| Crystal | Space group | System | Theory | Remark | E_form [eV] |
|---|---|---|---|---|---|
| triclinic CsGeBrI2 | P1, triclinic | neutral I antisite on the Ge site (I_Ge), 30-atom cell, chemical potentials of the pure elements | LDA | doubtful: it includes the strain energy of another functional's geometry | 0.89 |
| monoclinic Tl2ScLaSe4 | P2/m, monoclinic | neutral Se vacancy (V_Se) (next to 1 La, 2 Sc and 3 Tl), 32-atom cell, chemical potentials of the pure elements | MACE-MPA-0 (machine-learned potential) | - | 2.94 |